Computed values

wurtzite AlN, (V_N–Hf_Al) defect complex, charge -1, spin 1/2, about C1 symmetry, nucleus: Al with 4 N at 1.87 to 1.90 Å, 5.28 Å from the atom with the most spin by DD-PBE0 on HSE06 geometries -> e²qQ/h of ²⁷Al 2.17 MHz, spin-up minus spin-down electron count in the atom's Voronoi cell 0.010 electrons
α-Al2O3, (V_Al–Hf_Al) defect complex, charge 0, spin 1, about C1 symmetry, nucleus: Al with 6 O at 1.83 to 1.96 Å, 1.88 Å from the atom with the most spin by r2SCAN on HSE06 geometries -> e²qQ/h of ²⁷Al -1.71 MHz, spin-up minus spin-down electron count in the atom's Voronoi cell -0.005 electrons